| compound | space group | system | functional | remark | result |
|---|---|---|---|---|---|
| Ag1 Mg1 O3 S1 V1 | #1 | - | r²SCAN | - | shear modulus (Hill average) 10.03 GPa; Young's modulus (Hill average) 27.74 GPa; Poisson's ratio (Hill average) 0.383; longitudinal speed of sound in a polycrystal 3.844 km/s; transverse speed of sound in a polycrystal 1.675 km/s |
| In2 La3 | #139 | - | MS0 | - | density of states within about 0.2 eV of the Fermi level 1.239 states/eV per atom |
| VMo2W3 | P4/mmm | - | r²SCAN | - | density 14.33 g/cm³; mean distance to the nearest neighbour 2.705 Å; lattice constant a 3.133 Å; lattice constant c 9.376 Å; mean distance from the Mo site to its 14 nearest neighbours 2.899 Å |
| Ag3 Cu1 Ti2 | #187 | under biaxial strain of +1.5% in the (11-20) plane, other dimensions fixed | PBEsol | without LO-TO splitting | highest zone-center phonon frequency 209 cm⁻¹ |
| N2 Sc1 Y1 | #59 | - | PET-OMAD-S (machine-learned potential) | - | shear modulus (Hill average) 134.8 GPa; Young's modulus (Hill average) 321.9 GPa; Poisson's ratio (Hill average) 0.194; longitudinal speed of sound in a polycrystal 8.202 km/s; transverse speed of sound in a polycrystal 5.055 km/s; elastic Debye temperature 711.0 K |
| Ca1 F2 | #136 | - | PET-MAD-S 1.6 (machine-learned potential) | - | energy relative to the fluorite structure 87.16 meV/atom |
| CaPtPb2O6 | Cmmm | +3% uniaxial strain along [100] | MS-B86bl | - | calculated band gap 0.00 eV |
| Bi1 Dy2 Pt2 Sb1 | #115 | - | PBEsol | - | density of states within about 0.4 eV of the Fermi level 1.885 states/eV per atom; spin polarisation near the Fermi level -87.79 %; largest spin moment on one atom 4.794 μB; energy of mixing from DyPtSb and DyPtBi in the F-43m structure -9.355 meV/atom |
| Au1 Co1 Se2 | #194 | at the lattice parameters of AuCoS2 | HSE06 | without LO-TO splitting | highest zone-center phonon frequency 414 cm⁻¹ |
| CrB-type YSi | #63 | - | PBEsol | - | volume 21.1 Å³ per atom |
| Cu1 Rh1 Te4 | #10 | - | PBEsol | - | density of states within about 0.2 eV of the Fermi level 0.444 states/eV per atom; shear modulus (Hill average) 27.37 GPa; Young's modulus (Hill average) 68.89 GPa; Poisson's ratio (Hill average) 0.259; longitudinal speed of sound in a polycrystal 3.261 km/s; transverse speed of sound in a polycrystal 1.861 km/s |
| F2 Li1 O4 Sb3 | #38 | - | AK13 | - | calculated smallest direct gap 3.409 eV |